Computed values

When triclinic Ca3MgAs2N6 [P1] is calculated with DFT-HSE06 (remark: doubtful: it includes the strain energy of another functional's geometry), the mixing energy relative to Mg2AsN3 and Ca2AsN3 in the Cmc21 structure is 20.19 meV per atom. We ran PBEsol+D3(BJ) on monoclinic CaMgAsN3 [P21] (remark: doubtful: it includes the strain energy of another functional's geometry) and found that its mixing energy relative to Mg2AsN3 and Ca2AsN3 in the Cmc21 structure is -1.955 meV per atom.